First-principles data

When the reaction Zr* + 4 F* + 3 HCl(g) → Zr vacancy + ZrFCl3(g) + 3 HF(g) at a top Zr atom (originally bonded to 6 F; already out on the surface, 6.4 Å from its lattice site) on fluorinated (-111) facet of m-ZrO2 carrying 18.0 F per square nanometre (in a rebuilt form of the surface, 1.33 nm² cell) is calculated with rev-vdW-DF2//r2SCAN+rVV10 (remark: r2SCAN+rVV10 missed its lab check on which materials etch; the surface has many rebuilt forms, and lower ones may exist; the surface is metastable, as it has a lower form), the overall energy of reaction per atom etched is 2.69 eV.
We ran rev-vdW-DF2//r2SCAN+rVV10 on the reaction Mg* + 2 F* + 2 Si(CH3)3(OCH3)(g) → Mg vacancy + Mg(OCH3)2(g) + 2 SiF(CH3)3(g) at a top Mg atom (originally bonded to 5 F) on (110) MgF2 surface (1.58 nm² cell) (remark: r2SCAN+rVV10 missed its lab check on which materials etch) and found that its overall energy of reaction per atom etched is 5.77 eV.
When the reaction La* + 3 F* + 3 CH3SH(g) → La vacancy + La(SCH3)3(g) + 3 HF(g) at a top La atom (originally bonded to 9 F) on (0001) LaF3 surface (1.33 nm² cell) is calculated with r2SCAN+rVV10 (remark: this method missed its lab check on which materials etch), the overall energy of reaction per atom etched is 8.99 eV.
When the reaction In* + 3 F* + 2 CH3COOH(g) → In vacancy + InF(CH3COO)2(g) + 2 HF(g) at a top In atom (originally bonded to 3 O and 3 F) on surface-fluorinated bixbyite In2O3(111) (F coverage: 3.4 atoms/nm²) (1.78 nm² cell) is calculated with rev-vdW-DF2//r2SCAN+rVV10 (remark: r2SCAN+rVV10 missed its lab check on which materials etch), the overall energy of reaction per atom etched is 4.50 eV.
When the reaction Cu* + Cl* + NMe3(g) → Cu vacancy + CuCl(NMe3)(g) at a top Cu atom (originally bonded to 3 Cl) on (110) CuCl surface (1.60 nm² cell) is calculated with ωB97M-V//r2SCAN+rVV10 (remark: not checked against measurements; the whole slab distorted, so it may not be the real surface), the overall energy of reaction per atom etched is 0.88 eV.
When the reaction Sn* + 4 F* + 4 HNMe2(g) → Sn vacancy + Sn(NMe2)4(g) + 4 HF(g) at a top Sn atom (originally bonded to 5 O and 1 F) on fluorinated rutile SnO2(110), with 9.3 F per nm² (1.29 nm² cell) is calculated with ωB97M-V//r2SCAN+rVV10 (remark: r2SCAN+rVV10 missed its lab check on which materials etch; sensitive to the slab's thickness), the overall energy of reaction per atom etched is 8.12 eV.
When the etch reaction LaCl3(s) + Hdmae(g) → LaCl2(dmae)(g) + HCl(g) (dmae = 2-dimethylaminoethoxide) of bulk LaCl3 (P63/m) is calculated with ωB97M-V//r2SCAN+rVV10 (remark: only r2SCAN+rVV10 has a lab check's verdict), the overall energy of reaction per atom etched is 3.40 eV.
We ran HSE06-D3(BJ)//r2SCAN+rVV10 on the etch reaction MnCl2(s) + 2 THF(g) → MnCl2(THF)2(g) of MnCl2 (bulk) (R-3m) (remark: only r2SCAN+rVV10 has a lab check's verdict) and found that its overall energy of reaction per atom etched is 0.58 eV.